First-principles data

- orthorhombic CsSr2Br5 (space group #71): r²SCAN+rVV10 electron effective mass 0.57 m0
- monoclinic platinum(V) fluoride (space group #14): r²SCAN+rVV10 density of states at the Fermi level with spin-orbit coupling 0.37 per eV per atom, atomization energy per atom with SOC 3.04 eV/atom
- orthorhombic Nb3VB7 (space group #63): r²SCAN bare conduction-electron plasma energy Ep 3.71 eV, minimum unscreened plasma energy over polarizations 3.24 eV, ħω of the lowest plasmon 23.20 eV, −Re(ε)/Im(ε) at a wavelength of 633 nm 0.18, solar absorptivity of the opaque material 36 %, visible light transmittance of a 10 nm film 21 %
- monoclinic AcAgCl4 (space group #12): r²SCAN+rVV10 shifted to the HSE06 gap n(589 nm) at 29° from the a axis 1.85, refractive index along the b axis at 589 nm 1.88, refractive index at 589 nm at 39° to the c axis 1.89
- orthorhombic NaYGeO4 (space group #62): r²SCAN modulus of elasticity in shear 48.7 GPa, Young's modulus of elasticity 125 GPa, ν 0.28, ρ_calc 4.27 g/cm3, bulk modulus 95.8 GPa, universal anisotropy index A^U 0.02 [experiment: NaYGeO4 (γ-Ca2SiO4 type, Pna21): density 4.15 g/cm³ (single crystal, X-ray density, X-ray diffraction)]
- rhombohedral Tl2U3HfO12 (space group #166): r²SCAN cell volume per atom 18.8 Å^3/atom
- monoclinic Sr2CeUO6 (space group #14): r²SCAN+U shifted to the HSE06 gap long-wavelength index of refraction 1.92, high-frequency dielectric constant 3.69, index of refraction n for 589 nm light 1.95, long-wavelength birefringence 0.019, Δn(589 nm) 0.020, Abbe number 39
- monoclinic sodium pentahydrogen bis(phosphate) (space group #14): r²SCAN shifted to the HSE06 gap long-wavelength index of refraction 1.48, high-frequency dielectric constant 2.20, index of refraction n for 589 nm light 1.49, long-wavelength birefringence 0.051, Δn(589 nm) 0.052, Abbe number 88
- orthorhombic Y3Ga2Si3 (space group #63): r²SCAN n(Si 3p) per atom summed over filled states 2.9, normalized first moment of the occupied Si 3p projected density of states about EF -3.55 eV
- orthorhombic Mg6Ge2Si (space group #71): r²SCAN electron DOS mass mde 0.58 m0, conduction band effective density of states Nc at room temperature 1.1e+19 cm⁻³, energy of the next conduction band above the lowest one 0.43 eV, effective mass of a hole (m*h) 0.36 m0, valence-band density-of-states effective mass 1.8 m0, effective density of states at the valence band edge at room temperature 6.1e+19 cm⁻³
- CoAlF5 (space group C2/m): r²SCAN+U magnitude of the Al quadrupole coupling constant 2.10 MHz, Al NQR frequency ν_NQR (highest line) 0.628 MHz
- rhombohedral PuZnAsO (space group #166): r²SCAN magnetic moment per atom 1.25 μB/atom